When Mn2Nb5Ta5 (Pmm2) (Pmm2 ordered phase, 52% dissimilar pairs) is calculated with MACE-MPA-0 (machine-learned potential), the frequency of the lowest Γ-point optical mode (negative values denote imaginary frequencies) is 52.08 cm^-1.

We ran PBEsol on Al2In3P5 (R3m) and found that its frequency of the lowest Γ-point optical mode (negative values denote imaginary frequencies) is 40.84 cm^-1, its energy at which optical absorption first reaches 10 per micrometre is 2.405 eV, its spectral reflectance at 589 nm is 34.14 %, its real refractive index (589 nm) is 3.797, its extinction coefficient at 589 nm is 0.225 and its real refractive index (193 nm) is 1.141.

We ran PET-OMat-S (machine-learned potential) on Tc3Si2Te6 (P-31c) and found that its frequency of the lowest Γ-point optical mode (negative values denote imaginary frequencies) is -82.52 cm^-1.

When Ir4MnNd2As3 (P-4m2) is calculated with SevenNet-l3i5 (machine-learned potential) (remark: doubtful: it relaxed to a cell whose proportions differ from the given one's by over 8%), the frequency of the lowest Γ-point optical mode (negative values denote imaginary frequencies) is 47.12 cm^-1.

We ran MACE-MPA-0 (machine-learned potential) on Pd3W (P4/mmm) and found that its frequency of the lowest Γ-point optical mode (negative values denote imaginary frequencies) is 90.24 cm^-1.

We ran EAM (force field) on Co7Ni5 (Pmm2) and found that its frequency of the lowest Γ-point optical mode (negative values denote imaginary frequencies) is 87.35 cm^-1.

When HfV2BaO6 (P4/mmm) is calculated with SevenNet-l3i5 (machine-learned potential), the frequency of the lowest Γ-point optical mode (negative values denote imaginary frequencies) is -228.1 cm^-1.

We ran MACE-MPA-0 (machine-learned potential) on InAuO2 (R-3m) (lattice fixed to that of AgInO2) and found that its frequency of the lowest Γ-point optical mode (negative values denote imaginary frequencies) is 83.98 cm^-1.

We ran PBEsol on Fe4PtMn (Cmmm) and found that its frequency of the lowest Γ-point optical mode (negative values denote imaginary frequencies) is 86.64 cm^-1.

We ran BEEF-vdW on CoFe3 (P2/m) and found that its frequency of the lowest Γ-point optical mode (negative values denote imaginary frequencies) is 166.8 cm^-1.

When CsGeO6I (P312) is calculated with MACE-MPA-0 (machine-learned potential), the frequency of the lowest Γ-point optical mode (negative values denote imaginary frequencies) is 37.29 cm^-1.

We ran PET-OMAD-S (machine-learned potential) on AlZr6Si (P-6m2) and found that its frequency of the lowest Γ-point optical mode (negative values denote imaginary frequencies) is 76.84 cm^-1.

We ran r2SCAN on Zn6SSe2Te3 (Pmm2) and found that its frequency of the lowest Γ-point optical mode (negative values denote imaginary frequencies) is 42.46 cm^-1, its direction-averaged optical dielectric constant is 7.058 and its zero-frequency electronic refractive index (directional average) is 2.657.

We ran HSE06 on AlGaInSb3 (Cm) and found that its frequency of the lowest Γ-point optical mode (negative values denote imaginary frequencies) is 52.30 cm^-1.

We ran r2SCAN on CaKPO4 (P2_1/c) and found that its frequency of the lowest Γ-point optical mode (negative values denote imaginary frequencies) is 36.08 cm^-1.

When Cd7MgS5Se3 (P3m1) is calculated with SevenNet-0 (machine-learned potential), the frequency of the lowest Γ-point optical mode (negative values denote imaginary frequencies) is 18.14 cm^-1.

We ran MACE-MPA-0 (machine-learned potential) on Zn4AuY (F-43m) and found that its frequency of the lowest Γ-point optical mode (negative values denote imaginary frequencies) is -34.03 cm^-1.

When Al2Co8TiW (P3m1) is calculated with EAM (force field), the frequency of the lowest Γ-point optical mode (negative values denote imaginary frequencies) is 35.70 cm^-1.

We ran MACE-MPA-0 (machine-learned potential) on FePd3Ag (Cmcm) and found that its frequency of the lowest Γ-point optical mode (negative values denote imaginary frequencies) is 84.33 cm^-1.

When Sn2H7N3O2 (P-1) is calculated with SevenNet-l3i5+D3(BJ) (machine-learned potential), the frequency of the lowest Γ-point optical mode (negative values denote imaginary frequencies) is 44.69 cm^-1.

We ran LDA on Cu3Bi (I4/mmm) and found that its frequency of the lowest Γ-point optical mode (negative values denote imaginary frequencies) is 36.64 cm^-1.

We ran r2SCAN on AuSb3O6 (P2/m) and found that its frequency of the lowest Γ-point optical mode (negative values denote imaginary frequencies) is -143.3 cm^-1.

When RuCo5Mo2 (Amm2) is calculated with SevenNet-l3i5 (machine-learned potential), the frequency of the lowest Γ-point optical mode (negative values denote imaginary frequencies) is 76.42 cm^-1.

When Zn2LaSbAs (P4/nmm) is calculated with PBEsol, the frequency of the lowest Γ-point optical mode (negative values denote imaginary frequencies) is 18.79 cm^-1.

When In3Ni5 (Cmmm) is calculated with PBEsol, the frequency of the lowest Γ-point optical mode (negative values denote imaginary frequencies) is 74.44 cm^-1.

We ran MACE-MPA-0 (machine-learned potential) on Ge7S5Se2 (C2/m) and found that its frequency of the lowest Γ-point optical mode (negative values denote imaginary frequencies) is -83.38 cm^-1.

When C3H5Br5NNb (Pna2_1) is calculated with PET-MAD-S 1.6+D3(BJ) (machine-learned potential), the frequency of the lowest Γ-point optical mode (negative values denote imaginary frequencies) is 14.90 cm^-1.

We ran MACE-MPA-0 (machine-learned potential) on HfOs4Zn2Ge (P4/mmm) and found that its frequency of the lowest Γ-point optical mode (negative values denote imaginary frequencies) is 63.31 cm^-1.

When Cu2Co7Y3 (R-3m) is calculated with MACE-MPA-0 (machine-learned potential), the frequency of the lowest Γ-point optical mode (negative values denote imaginary frequencies) is 60.82 cm^-1.

When Au5ZnP (P4/mmm) is calculated with PET-OMat-S (machine-learned potential), the frequency of the lowest Γ-point optical mode (negative values denote imaginary frequencies) is 36.03 cm^-1.

When WTiCdO6 (P-31c) is calculated with PET-MAD-S 1.6 (machine-learned potential), the frequency of the lowest Γ-point optical mode (negative values denote imaginary frequencies) is -96.36 cm^-1.

When C18H4F4N4Se4 (P-1) is calculated with rVV10, the frequency of the lowest Γ-point optical mode (negative values denote imaginary frequencies) is 32.45 cm^-1.